Relaxed structures from a DFT study of the reaction Ni(CH2CHCH2)2* → Ni(CH2CHCH2)* + CH2CHCH2* on Al/Ni-terminated NiAl(110) precovered with 6.4 CH3 per nm²

They can include metastable forms and reference structures, such as a clean host or a free molecule. Learned potentials proposed many of the starting structures, and made any amorphous part.

A slab (Al32C6H18Ni32), relaxed in rev-vdW-DF2 with the first 32 atoms held:
88
Lattice="9.9787 0 0 -3.3262 9.408 0 0 0 25" pbc="T T F"
Ni 0 0 6
Al 2.495 0 6
Ni 4.989 0 6
Al 7.484 0 6
Al -0.832 2.352 6
Ni 1.663 2.352 6
Al 4.158 2.352 6
Ni 6.652 2.352 6
Ni -1.663 4.704 6
Al 0.832 4.704 6
Ni 3.326 4.704 6
Al 5.821 4.704 6
Al -2.495 7.056 6
Ni 0 7.056 6
Al 2.495 7.056 6
Ni 4.989 7.056 6
Al 0.832 1.176 8.037
Ni 3.326 1.176 8.037
Al 5.821 1.176 8.037
Ni 8.316 1.176 8.037
Ni 0 3.528 8.037
Al 2.495 3.528 8.037
Ni 4.989 3.528 8.037
Al 7.484 3.528 8.037
Al -0.832 5.88 8.037
Ni 1.663 5.88 8.037
Al 4.158 5.88 8.037
Ni 6.653 5.88 8.037
Ni -1.663 8.232 8.037
Al 0.832 8.232 8.037
Ni 3.326 8.232 8.037
Al 5.821 8.232 8.037
Al 7.498 0.014 9.988
Ni 1.653 2.36 10.017
Al 4.155 2.357 9.998
Ni 6.665 2.368 9.993
Al 0.814 4.692 9.999
Al -2.488 7.044 10.005
Ni -3.311 9.39 10.012
Al 9.143 2.353 10.056
Ni -1.65 4.721 10.068
Ni 3.324 4.742 10.133
Al 5.816 4.71 10.093
Ni 4.976 7.024 10.119
Al -0.814 9.394 10.094
Ni 1.647 9.37 10.124
Ni 0.001 7.049 10.16
Al 2.488 7.056 10.181
Al 0.841 1.158 12.037
Ni 3.376 1.22 11.99
Al 5.845 1.236 11.974
Ni 8.315 1.217 12.013
Ni 0.003 3.496 12.018
Al 2.515 3.46 12.014
Ni 4.991 3.487 11.986
Ni 1.532 5.681 11.999
Ni 6.69 5.935 12.001
Ni -1.742 8.19 11.995
Al 5.809 8.286 11.998
Ni 3.421 8.425 11.986
Al 7.457 3.525 12.105
Al -0.862 5.852 12.172
Al 4.13 5.897 12.32
Al 0.872 8.226 12.339
C 3.516 2.604 13.717
C 0.56 4.853 13.742
C -2.165 6.841 13.714
C 4.703 9.065 13.69
H 8.111 0.708 14.042
H 3.494 1.536 14.026
H 0.502 3.773 14.015
H 6.814 6.453 14.008
H -2.172 7.931 13.963
H 4.481 3.017 14.075
H 1.564 5.197 14.068
H 3.729 8.681 14.057
H 2.727 3.093 14.322
H 5.47 8.507 14.265
H -0.146 5.346 14.423
C 4.02 5.962 14.363
H -1.468 6.407 14.445
C 0.88 8.327 14.383
H 3.219 6.629 14.715
H 1.618 9.069 14.728
H 3.839 4.965 14.787
H 4.962 6.323 14.806
H -0.104 8.646 14.763
H 1.133 7.368 14.861
